compound & system & functional & remark & energy of the activated complex relative to the reactant in the gas phase [eV] \\
\hline
the reaction Ru(acac)2(CO)2* → Ru(acac)(CO)2* + acac* on Ru(0001) precovered with 5.7 CO per nm² & 1.59 nm² cell, acac: acetylacetonate & RPBE//rev-vdW-DF2 & a lower path may have been missed; any barrier to entering the layer is left out; DFT didn't follow the whole path & 2.85 \\
the reaction Rh(acac)(cod)* → Rh(cyclo[CCH2CH2CHCHCH2CH2CH])(acac)* + H* on Rh(211) precovered with 7.9 O per nm² & 1.78 nm² cell, acac: acetylacetonate, cod: 1,5-cyclooctadiene & rev-vdW-DF2 & this method missed its lab check on clean surfaces' barriers; the surface itself rearranges; any barrier to entering the layer is left out & -0.63 \\
surface step Ti(CH$_3$)Cl$_3$* → TiCl$_3$* + CH$_3$* on Si-terminated C54-TiSi$_2$(111) with a preadsorbed Ti coverage of 17.6 nm⁻² & A = 1.36 nm² & rev-vdW-DF2 & this method missed its lab check on clean surfaces' barriers & -4.79 \\
reaction Ni(tmeda)Cl2* → NiCl2* + tmeda* on Al/Ni-terminated NiAl(110) precovered with 21.9 Ni per nm² & 1.64 nm² cell, tmeda: tetramethylethylenediamine & RPBE//rev-vdW-DF2 & may include the slab's own magnetism; the path may rise further; only an estimate, as no saddle converged; may be bound too weakly, as this method favours another spin; the top lies below the separated reactants or products & -0.84 \\
reaction Ni(CH2CHCH2)(Cp)* → Ni(CH2CHCH)(Cp)* + H* on Ni/Si-terminated NiSi(111) precovered with 5.2 Cl per nm² & A = 1.16 nm² & r²SCAN+rVV10//rev-vdW-DF2 & the same calculation in rev-vdW-DF2 missed its lab check on clean surfaces' barriers; the layer rearranges into a higher form than its reference, and a lower one may exist; the search may have missed a lower arrangement of the layer; the barrier may be too low, as DFT didn't follow the whole path; any barrier to entering the layer is left out & -0.12 \\
reaction Ir(C2H4)2(acac)* → Ir(C2H4)(acac)* + C2H4* on Ir(211) precovered with 2.2 Si per nm² & 1.82 nm² cell, acac: acetylacetonate & optB88-vdW//rev-vdW-DF2 & the same calculation in rev-vdW-DF2 missed its lab check on clean surfaces' barriers; only an estimate, as no saddle converged & -2.97 \\
reaction Ru(acac)2(CO)2* → Ru(CH3C(O)CC(CH3)O)(acac)(CO)2* + H* on Al-terminated RuAl(100) precovered with 4.3 C2H5 per nm² & 1.61 nm² cell, acac: acetylacetonate & RPBE//rev-vdW-DF2 & any barrier to entering the layer is left out & 3.38 \\